Calculated properties

Compound	Space group	Case	Method	Remark	Result
CsTe2O6	Fd-3m	-	PBE	without LO-TO splitting	top zone-centre optical mode 527 cm⁻¹
BrPTi	P3m1	-0.5% biaxial strain in the (0001) plane	PBE+D3(BJ)	doubtful	static k value 29